DFT results

Compound; Space group; System; Theory; Remark; Result
amorphous InGaZnO4; -; "O atom (bonded to 1 In and 3 Zn; 2.63 Å from the defect) at an O vacancy (charge 0; the missing O was bonded to 1 In and 3 Zn; nearest metals Zn at 1.6 Å, In at 1.7 Å, Zn at 1.8 Å, Zn at 2.8 Å and Zn at 3.3 Å)"; r2SCAN; "such values missed their lab check; a learned potential made the glass; includes a lasting rearrangement of the glass; the sign means little, as η is near 1"; "quadrupole coupling C_Q of ¹⁷O -1.56 MHz; field-gradient asymmetry η 0.98"
α-quartz SiO2; P3_221; (C(O) + F(i)) complex, charge 0, spin 1/2, about C1 symmetry, nucleus: Si with 3 O at 1.61 Å and 1 C at 1.82 Å, 1.82 Å from the atom with the most spin, mean of 2 alike; DD-PBE0 on HSE06 geometries; -; net spin on the atom (in its Voronoi cell) 0.018 electrons